| formula | space group | case | theory | result |
|---|---|---|---|---|
| orthorhombic AgRbO2 | #63 | (100) surface plane, 4.6-Å-thick slab | hybrid DFT (HSE06) | mean distance to the closest neighbouring atom 2.155 Å; z_max − z_min of the slab's atomic positions 2.757 Å; closest atom–atom distance 1.976 Å |
| monoclinic Sn2SrTe3 | #12 | (010) surface plane, 20.5-Å-thick slab | DFT (r2SCAN) | mean distance to the closest neighbouring atom 3.140 Å; z_max − z_min of the slab's atomic positions 18.71 Å; closest atom–atom distance 3.060 Å |
| hexagonal Rh3HfGe2 | #194 | (10-10) surface plane, 7.3-Å-thick slab | DFT (r2SCAN) | mean distance to the closest neighbouring atom 2.495 Å; z_max − z_min of the slab's atomic positions 6.021 Å; closest atom–atom distance 2.373 Å |
| tetragonal Pt2Co | #141 | (110) surface plane, 4.0-Å-thick slab | DFT (PBEsol) | mean distance to the closest neighbouring atom 2.515 Å; z_max − z_min of the slab's atomic positions 2.623 Å; closest atom–atom distance 2.429 Å |
| tetragonal Mo4Ta5Hf | #123 | (110) surface plane, 6.8-Å-thick slab | DFT (r2SCAN) | mean distance to the closest neighbouring atom 2.726 Å; z_max − z_min of the slab's atomic positions 4.571 Å; closest atom–atom distance 2.624 Å |
| monoclinic VZn2O4 | #12 | (100) surface plane, 15.2-Å-thick slab | DFT (PBEsol) | mean distance to the closest neighbouring atom 1.879 Å; z_max − z_min of the slab's atomic positions 13.18 Å; closest atom–atom distance 1.850 Å |
| tetragonal MoTi2Sb | #123 | (110) surface plane, 7.2-Å-thick slab | DFT (r2SCAN) | mean distance to the closest neighbouring atom 2.701 Å; z_max − z_min of the slab's atomic positions 5.688 Å; closest atom–atom distance 2.625 Å |
| tetragonal RhZr4Ge | #97 | (100) surface plane, 6.5-Å-thick slab | DFT (r2SCAN) | mean distance to the closest neighbouring atom 2.686 Å; z_max − z_min of the slab's atomic positions 4.835 Å; closest atom–atom distance 2.590 Å |
| epsilon-TaN | #189 | (10-10) surface plane, 7.5-Å-thick slab | DFT (r2SCAN) | mean distance to the closest neighbouring atom 2.087 Å; z_max − z_min of the slab's atomic positions 5.639 Å; closest atom–atom distance 2.048 Å |
| monoclinic ordered Zr0.5Ti0.5Se2 | #12 | nanosheet, 2 monolayers | r2SCAN+D3(BJ) | mean distance to the closest neighbouring atom 2.587 Å; separation of the outermost nuclei along the surface normal 9.257 Å; average interlayer spacing 6.116 Å |
| tetragonal LaCaS2 | #123 | (110) surface plane, 17.2-Å-thick slab | DFT (r2SCAN) | mean distance to the closest neighbouring atom 2.850 Å; z_max − z_min of the slab's atomic positions 14.76 Å; closest atom–atom distance 2.770 Å |
| Mo2TaC | - | (11-20)-cut slab, around 8 Å in thickness, indices relative to the ordered structure's axes, outermost Mo exchanged for Cr | DFT (PBEsol) | mean distance to the closest neighbouring atom 2.180 Å; separation of the outermost nuclei along the surface normal 5.877 Å; shortest interatomic distance between a substituted site and the remainder of the film 1.960 Å |
| GaCuMn | - | (11-20)-cut slab, roughly 8 Å in thickness, outermost Cu sites occupied by Ni | DFT (PBEsol) | mean distance to the closest neighbouring atom 2.437 Å; separation of the outermost nuclei along the surface normal 6.545 Å; shortest interatomic distance between a substituted site and the remainder of the film 2.339 Å |
| rhombohedral Bi2S2Te | #160 | nanosheet, 2 monolayers | HSE06+D3 | mean distance to the closest neighbouring atom 2.882 Å; separation of the outermost nuclei along the surface normal 16.65 Å; average interlayer spacing 9.873 Å |
| trigonal RhCsSe2 | #164 | (11-20) surface plane, 5.8-Å-thick slab | DFT (r2SCAN) | mean distance to the closest neighbouring atom 2.687 Å; z_max − z_min of the slab's atomic positions 5.404 Å; closest atom–atom distance 2.394 Å |
| trigonal Ti2C | #164 | (10-10) surface plane, 10.5-Å-thick slab | DFT (r2SCAN) | mean distance to the closest neighbouring atom 2.078 Å; z_max − z_min of the slab's atomic positions 9.197 Å; closest atom–atom distance 2.012 Å |